First-principles data

intermetallic La3Pd2NiSn3 in P-62m, No. 189 / SevenNet-0 (machine-learned potential) (remark: without LO-TO splitting) / highest-frequency Γ mode without LO–TO splitting 166 cm⁻¹
ZrSbSe in Immm, No. 71 / PET-OMAD-S (machine-learned potential) / heat of formation -0.95 eV per atom
molybdenum zinc nitride (Mo3Zn2N) in P4132, No. 213 / PBEsol / mean atomic volume 12.7 Å³ per atom
gold antimonide (Au3Sb2) in Pbam, No. 55, (010)-oriented surface, 12.6 Å thick film / HSE06 / theoretical bandgap 0.00 eV
NbWSi2C4 in P3m1, No. 156, V_Si^{×} defect (site 1 of 2), 32-atom supercell, referenced to the pure elements / vdW-DF-C09 (remark: doubtful: it includes the strain energy of another functional's geometry) / formation energy 6.11 eV
TlZnCl3 in Cc / HSE06 / cell parameter a 8.545 Å / lattice parameter b 10.89 Å / lattice parameter c 7.146 Å
copper indium aluminum telluride (Cu2InAlTe4) in I-4, No. 82, Ge_In defect, 1 out of 5 / r2SCAN / cell parameter a 6.130 Å / lattice parameter c 12.24 Å / average of the 4 shortest interatomic distances from the doping site 2.773 Å / change in average atomic volume -0.236 %
palladium selenide (Pd5Se4) in P21/c, No. 14, (001)-oriented surface, 10.8 Å thick film / optB88-vdW / density of states within about 0.2 eV of the Fermi energy 0.414 states/eV per atom